DFT results

r²SCAN ΔSCF run on InGaZnO4 (amorphous, quench rate = 270 K/ps), Zn atom (neighbours O at 2.06, 2.08, 2.26 and 2.31 Å; H at 1.67 Å; nearest metal Zn at 3.14 Å; 1.67 Å from the defect) at an O vacancy holding two H (charge 0; as two H on metals; the missing O was bonded to 2 In and 2 Zn; nearest metals Zn at 1.8 Å, Zn at 2.0 Å, In at 2.2 Å, Ga at 3.4 Å and Ga at 3.5 Å) (remark: not checked against measurements; a learned potential made the glass; includes a lasting rearrangement of the glass) finished: Zn 2p BE shift vs. mean Zn BE of the defect-free film = 0.28 eV